First-principles data

Within DFT-HSE06, triclinic As1 Li1 Mn1 O5 in P1̄, #2 is found to have a highest Mn on-site moment magnitude within atom-centered spheres of 2.50 Bohr magnetons.
tetragonal Co1 La1 P2 Ru1 in I4̄m2, #119 was studied in DFT-r2SCAN, where its ε′(633 nm) equals 3.5 and its imaginary part of the dielectric constant at a wavelength of 633 nm equals 16.
orthorhombic In2 Mn1 O8 Sb1 in Cmmm, #65 was studied in r2SCAN+U, where its elastic tensor component C11 equals 413 GPa, its elastic tensor component C12 equals 42.8 GPa, its elastic tensor component C13 equals 152 GPa, its elastic tensor component C22 equals 296 GPa, its elastic tensor component C23 equals 97.6 GPa and its elastic tensor component C33 equals 374 GPa.
triclinic Mo1 O8 S2 in P1̄, #2 was studied in r2SCAN+U+rVV10, where its electric field gradient Vzz at Mo equals -10.3 ×10²¹ V/m², its η of the EFG at Mo equals 0.51, its magnitude of e²qQ/h at the Mo site equals 5.47 MHz, its highest-frequency Mo NQR line equals 1.57 MHz, its electric field gradient Vzz at S equals -5.55 ×10²¹ V/m² and its η of the EFG at S equals 0.34.
Within DFT-r2SCAN, tetragonal Hf1 Nb4 Ta5 in P4/mmm, #123 is found to have a Hf 5d orbital occupancy per atom of 3.0, a band center ε_5d − EF of occupied Hf states of -1.56 eV, a Ta 5d orbital occupancy per atom of 4.0, a band center ε_5d − EF of occupied Ta states of -1.63 eV, a Nb 4d orbital occupancy per atom of 4.3 and a band center ε_4d − EF of occupied Nb states of -1.72 eV.
Within DFT-r2SCAN, cubic Fe4 P12 Sr1 in Im3̄, #204 is found to have a DOS at the Fermi level of 0.43 per eV per atom.
rhombohedral Co3 O7 P1 in R3m, #160 was studied in r2SCAN+U, where its bulk modulus divided by modulus of rigidity equals 2.98, its longitudinal acoustic velocity equals 7.28 km/s, its transverse elastic wave velocity vt equals 3.51 km/s, its mean sound velocity vm equals 3.94 km/s, its TD equals 526 K and its minimum lattice contribution to the thermal conductivity equals 1.6 W m-1 K-1.
monoclinic Ga11 La1 Ni1 in C2/m, #12 was studied in DFT-r2SCAN, where its ε′(633 nm) equals -24 and its imaginary part of the dielectric constant at a wavelength of 633 nm equals 35.
monoclinic Au1 Ba12 Pt5 in C2/m, #12 was studied in r2SCAN+rVV10, where its Drude plasma frequency equals 2.25 eV, its root mean square (RMS) electron velocity on the Fermi surface equals 4.07 ×10⁵ m/s, its resistivity–mean free path product (ρλ) equals 40.6 ×10⁻¹⁶ Ω m², its minimum unscreened plasma frequency equals 2.07 eV, its maximum plasma energy ħω_p equals 2.55 eV and its ρλ product along the best axis equals 30.9 ×10⁻¹⁶ Ω m².
Within r2SCAN+rVV10, CaGe2Br6 in C2/m is found to have a ⟨q_Bader⟩(Ca) of 1.54 e, a ⟨q_Bader⟩(Ge) of 1.00 e and a ⟨q_Bader⟩(Br) of -0.59 e.
tetragonal Er1 Fe2 Si2 in I4/mmm, #139 was studied in DFT-r2SCAN, where its mean Bader basin volume V_Bader of Er equals 14.8 Å3, its mean Bader basin volume V_Bader of Fe equals 13.1 Å3 and its mean Bader basin volume V_Bader of Si equals 17.7 Å3.
Within r2SCAN+U, Mg9V10O24 in P-1 is found to have an electron effective mass for density of states calculations of 6.7 mₑ, an effective density of states for electrons at T = 300 K of 4.3e+20 per cm³, a splitting between the lowest CB and the next like-spin CB of 0.00 eV, a spin splitting between the conduction band edges of 0.04 eV, a hole effective mass mh* of 12 mₑ and a valence band DOS mass of 7.2 mₑ.
Within DFT-r2SCAN, cubic Fe4 Mn1 Mo1 in F4̄3m, #216 is found to have a shortest Fe–Fe bond length of 2.38 angstrom, a Mn–Fe nearest-neighbor distance of 2.80 angstrom and a Mo–Fe nearest-neighbor distance of 2.80 angstrom.
Within DFT-r2SCAN, tetragonal Mn6 Pt1 Rh1 in P4/mmm, #123 is found to have an atomic volume of 14.2 Å^3/atom.
Mg7Ag in Fm-3m was studied in DFT-r2SCAN, where its ⟨q_Bader⟩(Mg) equals 0.34 e and its ⟨q_Bader⟩(Ag) equals -2.38 e.
Within DFT-r2SCAN, hexagonal Cd1 Gd1 Pd1 in P6̄2m, #189 is found to have an elastic tensor component C11 of 121 GPa, an elastic tensor component C12 of 72.2 GPa, an elastic tensor component C13 of 75.5 GPa, an elastic tensor component C33 of 99.8 GPa and an elastic tensor component C44 of 38.2 GPa.